Simulation summary

r2SCAN+SOC predicts that rhombohedral zinc metal [R-3m] has a near-Fermi-level density of states (DOS, window half-width ≈ 0.2 eV) of 0.225 states/eV per atom, a Fermi velocity averaged over the Fermi surface of 13.87 10⁵ m/s, a polarization-averaged intraband plasma energy of 9.290 eV, an in-plane Drude plasma frequency of 8.874 eV, a c-axis Drude plasma frequency of 10.07 eV and a direction-averaged ρλ of 8.963 10⁻¹⁶ Ω m². As measured, Zn (P63/mmc) has a plasma energy of 10.01 eV and a plasma energy of 10 eV.

PBEsol+DMFT gives geikielite (magnesium metatitanate) [R-3] (+2% biaxial strain in the (11-20) plane) a maximum long-time d-shell magnetic moment in the paramagnetic phase of 0.019 Bohr magnetons and a highest instantaneous on-site magnetic moment of the d electrons of 1.168 Bohr magnetons.

r2SCAN+SOC predicts that orthorhombic NbV2C [Cmcm] has a near-Fermi-level density of states (DOS, window half-width ≈ 0.2 eV) of 0.452 states/eV per atom.

r²SCAN gives K2TeCl4 [I4/mmm] a softest optical mode frequency at q = 0 (negative if unstable) of 51.94 cm-1, an average ε_∞ of 2.976, a zero-frequency electronic refractive index (directional average) of 1.725 and a signed birefringence (n_ε − n_ω) of -0.277.